Crystal & Symmetry & Functional & Result \\
\hline
orthorhombic Ac2MoO5 & #62 & r²SCAN & theoretical bandgap 0.89 eV \\
tetragonal AlRuO4 & #113 & HSE06 & theoretical min. direct gap 1.54 eV \\
rhombohedral YCu3O3 & #167 & r²SCAN & density 6.84 g cm⁻³; decomposition energy (negative if stable) 566 meV/atom; E_coh 4.62 eV per atom; Fermi-level density of states 0.08 per eV per atom \\
cubic TiFeRu2 & #225 & r²SCAN & maximum on-site magnetic moment 3.32 μB; spontaneous magnetization 0.87 T; spin polarization ratio at the Fermi energy (absolute value) 77 %; energy by which FM order is favored over the best competing order 11 meV per magnetic atom \\